Q: What does HSEsol give for HfTi₅C₆ (P3̄m1)?
A: The calculated band gap is 0.0 eV.

Task: estimate the HSE result for HfNbCr₄ (F4̄3m) ((110) biaxial strain, ε = -1.5%).
Answer: calculated band gap 0.0 eV